Calculations on EuRuGeSi (P21/m) with r2SCAN meta-GGA yield a total magnetic moment per atom of 0.00 μB per atom. With r2SCAN meta-GGA, we obtain for Ag2F2O (C2/m) a total magnetic moment per atom of 0.00 μB per atom. Calculations on AsCu2O4 (P-1) with r2SCAN+U yield a total magnetic moment per atom of 0.00 μB per atom. Calculations on Au5Fe (C2/m) with r2SCAN meta-GGA yield a total magnetic moment per atom of 0.00 μB per atom. Calculations on Cs2CrH4F10 (P21/c) with r2SCAN+U yield a total magnetic moment per atom of 0.12 μB per atom. Calculations on Cl6CsIn2Ti (C2/m) with r2SCAN+U+rVV10 yield a total magnetic moment per atom of 0.00 μB per atom. With r2SCAN+U, we obtain for CoFeAlO4 (P41) a total magnetic moment per atom of 0.29 μB per atom. Experiment gives CoFeAlO4 (spinel, Fd-3m) a saturation moment per atom of 0.133 μB (0 K). With r2SCAN meta-GGA, we obtain for CdF4Li (P-1) a total magnetic moment per atom of 0.17 μB per atom. With r2SCAN+rVV10, we obtain for RbGdMgSe3 (Cmcm) a total magnetic moment per atom of 0.00 μB per atom. Calculations on B2Fe5 (Cmmm) with r2SCAN meta-GGA yield a total magnetic moment per atom of 1.74 μB per atom. Calculations on Ca2CuO6Rh (P2_1/c) with r2SCAN meta-GGA yield a total magnetic moment per atom of 0.40 μB per atom. Calculations on Cs4Np3S8Sc (R-3m) with r2SCAN+rVV10 yield a total magnetic moment per atom of 0.75 μB per atom. Calculations on NiRh2Zr (P4/mmm) with r2SCAN meta-GGA yield a total magnetic moment per atom of 0.25 μB per atom. With r2SCAN+rVV10, we obtain for AgCl6CsPu (P-31c) a total magnetic moment per atom of 0.44 μB per atom. Calculations on Sr3LaTi4O12 (Amm2) with r2SCAN+U yield a total magnetic moment per atom of 0.05 μB per atom. With r2SCAN meta-GGA, we obtain for BaIrLa3 (C2/m) a total magnetic moment per atom of 0.00 μB per atom. With r2SCAN meta-GGA, we obtain for CsK2O4Tc (I-42m) a total magnetic moment per atom of 0.00 μB per atom. With r2SCAN meta-GGA, we obtain for IrO8Pb2Tl (Cmmm) a total magnetic moment per atom of 0.00 μB per atom. With r2SCAN meta-GGA, we obtain for NiTi2V (P4/mmm) a total magnetic moment per atom of 0.00 μB per atom. Calculations on PdVTe2 (Pmna) with r2SCAN+rVV10 yield a total magnetic moment per atom of 0.00 μB per atom. With r2SCAN+U+rVV10, we obtain for C3Cl7MoOS2 (Pc) a total magnetic moment per atom of 0.07 μB per atom. Calculations on Co3Mo2Rh3 (P-6m2) with r2SCAN meta-GGA yield a total magnetic moment per atom of 0.00 μB per atom. Calculations on Co28Ni (I-43m) with r2SCAN meta-GGA yield a total magnetic moment per atom of 1.79 μB per atom. Calculations on AlBi2Sc6 (P-62m) with r2SCAN meta-GGA yield a total magnetic moment per atom of 0.63 μB per atom.